First-principles data

[r²SCAN+rVV10] Nb2PdSe4S2 (space group C2/m): interband imaginary permittivity ε″ at 3 eV = 12, interband imaginary permittivity ε″ at 5 eV = 9.9